First-principles data

a single Cu adatom on Cu(100) with In in a quarter of its top layer
functional: transition-state theory on r2SCAN+rVV10
remark: not checked against measurements; the adatom is metastable, as it's lower once it enters or rearranges the surface; the added element's arrangement is assumed
rate constant k$_{hop}$(25 °C) per path, easiest direction: 7100 s⁻¹
rate constant k$_{hop}$(100 °C) per path, easiest direction: 440000 s⁻¹
rate constant k$_{hop}$(250 °C) per path, easiest direction: 4.9e+07 s⁻¹
rate constant k$_{hop}$(400 °C) per path, easiest direction: 6.7e+08 s⁻¹